Calculations on surface decomposition of TaCl5* to TaCl4* + Cl* on the Al termination of Al3Ta(110) with harmonic transition-state theory on r²SCAN+rVV10//rev-vdW-DF2 (remark: the same calculation in rev-vdW-DF2 missed its lab check on barriers; the program warned about an electronic state) yield a log10 k_fwd (s⁻¹) at 200 °C of 8.9, a log10 k_fwd (s⁻¹) at 300 °C of 9.6, a log10 k_fwd (s⁻¹) at 400 °C of 10.1, a lg(k_rev/s⁻¹) at 300 °C, site-normalised, unit coverages of 1.6 and a log10 of the reactive sticking coefficient at 300 °C of 0.0.

With harmonic transition-state theory on RPBE//rev-vdW-DF2, we obtain for the H-transfer step from adsorbed CH3CH(CH3)NC(CH3)(O)NCH(CH3)CH3 to the Co(0001) surface, CH3CH(CH3)NC(CH3)(O)NCH(CH3)CH3* → CH3CH(CH3)NC(CH3)(O)NC(CH3)CH3* + H* a log10 k_fwd (s⁻¹) at 200 °C of 6.1, a log10 k_fwd (s⁻¹) at 300 °C of 7.3, a log10 k_fwd (s⁻¹) at 400 °C of 8.1 and a lg(k_rev/s⁻¹) at 300 °C, site-normalised, unit coverages of 1.1.

With harmonic transition-state theory on r²SCAN+rVV10//rev-vdW-DF2, we obtain for the reaction Ru(EtCp)(dmpd)* + O* → Ru(EtCp)* + CH3C(CH2)CHC(CH3)CH2O* on Ru(0001) (dmpd: 2,4-dimethylpentadienyl) (remark: the same calculation in rev-vdW-DF2 missed its lab check on barriers; an adsorbed state has a lower form, perhaps behind a barrier; the path may rise further; a lower path, on which other bonds change too, may exist; only an estimate, as no saddle converged) a lg(kf/s⁻¹) at 200 °C, site-normalised, unit coverages of -2.4, a lg(kf/s⁻¹) at 300 °C, site-normalised, unit coverages of 0.1 and a lg(kf/s⁻¹) at 400 °C, site-normalised, unit coverages of 1.9.

Calculations on CHCHCHC(a) → CHCHC(a) + CH(a), Al3Sc(111), Al/Sc termination with harmonic transition-state theory on RPBE//rev-vdW-DF2 (remark: a much lower path may exist) yield a log10 k_fwd (s⁻¹) at 200 °C of -2.4, a log10 k_fwd (s⁻¹) at 300 °C of 0.4, a log10 k_fwd (s⁻¹) at 400 °C of 2.3 and a lg(k_rev/s⁻¹) at 300 °C, site-normalised, unit coverages of 5.5.

Calculations on surface decomposition of SiCl2I2* to SiCl2I* + I* on the Si termination of TaSi2(10-12) with harmonic transition-state theory on r²SCAN+rVV10//rev-vdW-DF2 (remark: the same calculation in rev-vdW-DF2 missed its lab check on barriers) yield a log10 k_fwd (s⁻¹) at 200 °C of 10.3, a log10 k_fwd (s⁻¹) at 300 °C of 10.7, a log10 k_fwd (s⁻¹) at 400 °C of 11.0 and a log10 of the reactive sticking coefficient at 300 °C of -1.9.

Calculations on the H-transfer step from adsorbed SiH4 to the Cu(111) surface, SiH4* → SiH3* + H* with harmonic transition-state theory on r²SCAN+rVV10//rev-vdW-DF2 (remark: the same calculation in rev-vdW-DF2 missed its lab check on barriers) yield a log10 k_fwd (s⁻¹) at 200 °C of 13.0, a log10 k_fwd (s⁻¹) at 300 °C of 13.1, a log10 k_fwd (s⁻¹) at 400 °C of 13.1, a lg(k_rev/s⁻¹) at 300 °C, site-normalised, unit coverages of 8.2 and a log10 of the reactive sticking coefficient at 300 °C of 0.0.

With harmonic transition-state theory on RPBE//rev-vdW-DF2, we obtain for the reaction SiH2I* → SiH2* + I* on Ni/Si-terminated NiSi(111) a log10 k_fwd (s⁻¹) at 200 °C of 9.3, a log10 k_fwd (s⁻¹) at 300 °C of 9.9, a log10 k_fwd (s⁻¹) at 400 °C of 10.3 and a lg(k_rev/s⁻¹) at 300 °C, site-normalised, unit coverages of 5.3.

Calculations on the Ir(211) surface reaction cyclo[CH2CH2CH2CHCHCH]* → 1,3-cyclohexadiene* + H* (chd: 1,3-cyclohexadiene) with harmonic transition-state theory on RPBE//rev-vdW-DF2 yield a log10 k_fwd (s⁻¹) at 200 °C of 7.9, a log10 k_fwd (s⁻¹) at 300 °C of 8.8, a log10 k_fwd (s⁻¹) at 400 °C of 9.4 and a lg(k_rev/s⁻¹) at 300 °C, site-normalised, unit coverages of 4.2.

With harmonic transition-state theory on RPBE//rev-vdW-DF2, we obtain for the reaction HN(CH3)2* → N(CH3)2* + H* on Ni-terminated δ-Ni2Si(100) (axes b < a < c) a log10 k_fwd (s⁻¹) at 200 °C of -4.5, a log10 k_fwd (s⁻¹) at 300 °C of -1.6, a log10 k_fwd (s⁻¹) at 400 °C of 0.5, a lg(k_rev/s⁻¹) at 300 °C, site-normalised, unit coverages of 3.2 and a log10 of the reactive sticking coefficient at 300 °C of -12.4.

With harmonic transition-state theory on RPBE//rev-vdW-DF2, we obtain for the reaction HCOOH* + F* → HCOO* + HF* on Mo(111) a lg(kf/s⁻¹) at 200 °C, site-normalised, unit coverages of 5.3, a lg(kf/s⁻¹) at 300 °C, site-normalised, unit coverages of 6.5, a lg(kf/s⁻¹) at 400 °C, site-normalised, unit coverages of 7.3 and a lg(k_rev/s⁻¹) at 300 °C, site-normalised, unit coverages of 9.8.

With harmonic transition-state theory on optB88-vdW//rev-vdW-DF2, we obtain for dissociation of adsorbed SiBr3I into SiBr2I* and Br* on Si-terminated C54 TiSi2(111) (remark: the same calculation in rev-vdW-DF2 missed its lab check on barriers) a log10 k_fwd (s⁻¹) at 200 °C of 9.1, a log10 k_fwd (s⁻¹) at 300 °C of 9.7, a log10 k_fwd (s⁻¹) at 400 °C of 10.1, a lg(k_rev/s⁻¹) at 300 °C, site-normalised, unit coverages of -0.1 and a log10 of the reactive sticking coefficient at 300 °C of -2.3.

With harmonic transition-state theory on r²SCAN+rVV10//rev-vdW-DF2, we obtain for CH3CH(CH3)NCH* → CH3CH(CH2)NCH* + H* on Al/Co-terminated CoAl(110) (remark: the same calculation in rev-vdW-DF2 missed its lab check on barriers; the slab's lower magnetic state isn't used) a log10 k_fwd (s⁻¹) at 200 °C of 5.0, a log10 k_fwd (s⁻¹) at 300 °C of 6.3, a log10 k_fwd (s⁻¹) at 400 °C of 7.2 and a lg(k_rev/s⁻¹) at 300 °C, site-normalised, unit coverages of 2.8.

Calculations on the decomposition of surface-bound SiBrN(CH3)2 to surface-bound N(CH3)2 and SiBr on silicon-terminated Mo3Si(110) with harmonic transition-state theory on rev-vdW-DF2 (remark: this method missed its lab check on barriers) yield a log10 k_fwd (s⁻¹) at 200 °C of 6.7, a log10 k_fwd (s⁻¹) at 300 °C of 8.0, a log10 k_fwd (s⁻¹) at 400 °C of 8.9 and a lg(k_rev/s⁻¹) at 300 °C, site-normalised, unit coverages of 10.1.

Calculations on the surface reaction Ta(NH3)I(a) → Ta(NH2)I(a) + H(a) on the N termination of ε-TaN(10-11) with harmonic transition-state theory on r²SCAN+rVV10//rev-vdW-DF2 (remark: the same calculation in rev-vdW-DF2 missed its lab check on barriers; the barrier may be too low, as DFT didn't follow the whole path) yield a log10 k_fwd (s⁻¹) at 200 °C of 7.5, a log10 k_fwd (s⁻¹) at 300 °C of 8.4, a log10 k_fwd (s⁻¹) at 400 °C of 9.0 and a lg(k_rev/s⁻¹) at 300 °C, site-normalised, unit coverages of -5.0.

Calculations on the reaction MoH(NH2)Cp2* → MoHCp2* + NH2* on Mo/N-terminated β-Mo2N(001) with harmonic transition-state theory on rev-vdW-DF2 (remark: this method missed its lab check on barriers) yield a log10 k_fwd (s⁻¹) at 200 °C of 6.9, a log10 k_fwd (s⁻¹) at 300 °C of 8.0, a log10 k_fwd (s⁻¹) at 400 °C of 8.8 and a lg(k_rev/s⁻¹) at 300 °C, site-normalised, unit coverages of 7.1.

Calculations on the elementary step CH2CO* + * → CH2* + CO* on Rh(111) with harmonic transition-state theory on rev-vdW-DF2 (remark: this method missed its lab check on barriers) yield a log10 k_fwd (s⁻¹) at 200 °C of 9.1, a log10 k_fwd (s⁻¹) at 300 °C of 10.0, a log10 k_fwd (s⁻¹) at 400 °C of 10.6, a lg(k_rev/s⁻¹) at 300 °C, site-normalised, unit coverages of 1.6 and a log10 of the reactive sticking coefficient at 300 °C of 0.0.